{"compound": "TiZrS2Se2", "system": "free-standing 2D crystal, +2% uniaxial strain along the shortest lattice vector", "method": "GGA-PBE", "ionization potential (IP) [eV]": 5.53}
{"compound": "GeSSe", "system": "sheet, +2.4% uniaxial strain in its plane, at right angles to a shortest lattice vector", "method": "r²SCAN", "remark": "doubtful", "ionization potential (IP) [eV]": 5.98}
{"compound": "MoSe2", "system": "free-standing 2D crystal, both in-plane lattice constants changed by -3%", "method": "GGA-PBE", "ionization potential (IP) [eV]": 5.18}
{"compound": "HgI2", "system": "free-standing 2D crystal", "method": "r²SCAN", "ionization potential (IP) [eV]": 6.48}
{"compound": "ordered Hf0.5Zr0.5S2", "system": "free-standing 2D crystal, both in-plane lattice constants changed by +3%", "method": "MS2", "ionization potential (IP) [eV]": 6.92}
{"compound": "GeSb2Se4", "system": "free-standing 2D crystal, uniaxially strained in-plane by -2%, normal to a shortest lattice vector", "method": "rev-vdW-DF2", "remark": "doubtful", "ionization potential (IP) [eV]": 4.98}
{"compound": "WSe2", "system": "sheet, on the lattice of WS2", "method": "r²SCAN", "ionization potential (IP) [eV]": 5.16}
{"compound": "GeO", "system": "free-standing 2D crystal", "method": "GGA-PBE", "ionization potential (IP) [eV]": 5.60}
{"compound": "Zr3SeS5", "system": "free-standing 2D crystal", "method": "MS2", "ionization potential (IP) [eV]": 6.52}
{"compound": "ordered HfSe0.75S1.25", "system": "free-standing 2D crystal", "method": "RPBE", "ionization potential (IP) [eV]": 5.76}
{"compound": "Zr3Cl4F2", "system": "free-standing 2D crystal", "method": "HSE06@PBE", "ionization potential (IP) [eV]": 4.15}
{"compound": "PbMgO2", "system": "free-standing 2D crystal, both in-plane lattice constants changed by -1.5%", "method": "RPBE", "remark": "doubtful", "ionization potential (IP) [eV]": 4.04}